Calculated properties

triclinic CrNbF₆ [#2] was studied in r2SCAN+U, where its theoretical density equals 3.72 g cm⁻³ and its energy relative to competing phases equals 30 meV/atom. orthorhombic Mg₃TeS₂ [#36] was studied in r2SCAN+rVV10, where its theoretical density equals 2.86 g cm⁻³, its energy relative to competing phases equals 51 meV/atom and its crystal binding energy relative to isolated atoms equals 3.78 eV per atom. Within r²SCAN, MnFe4Ru7Ga4 [P-43m] is found to have a theoretical density of 9.89 g cm⁻³, an energy relative to competing phases of 14 meV/atom, a crystal binding energy relative to isolated atoms of 5.06 eV per atom and a total density of states (TDOS) at EF of 0.52 per eV per atom. double perovskite Sr₂GdTaO₆ was studied in r²SCAN, where its theoretical density equals 7.05 g cm⁻³, its energy relative to competing phases equals -31 meV/atom and its crystal binding energy relative to isolated atoms equals 6.68 eV per atom. high-temperature tetragonal NbO(PO₄) was studied in r2SCAN+rVV10, where its theoretical density equals 4.04 g cm⁻³ and its crystal binding energy relative to isolated atoms equals 6.24 eV per atom. Within r²SCAN, hexagonal LiCo₃Ge₂ [#191] is found to have a theoretical density of 6.57 g cm⁻³, an energy relative to competing phases of 210 meV/atom, a crystal binding energy relative to isolated atoms of 3.86 eV per atom and a total density of states (TDOS) at EF of 0.80 per eV per atom. Within PBE, U3N2Po2 [I4/mmm] is found to have a theoretical density of 12.13 g cm⁻³, a crystal binding energy relative to isolated atoms of 5.76 eV per atom and a total density of states (TDOS) at EF of 1.68 per eV per atom. Within r²SCAN, Tl2CuNiCl6 [Cmmm] is found to have a theoretical density of 5.40 g cm⁻³, an energy relative to competing phases of 39 meV/atom and a crystal binding energy relative to isolated atoms of 3.05 eV per atom.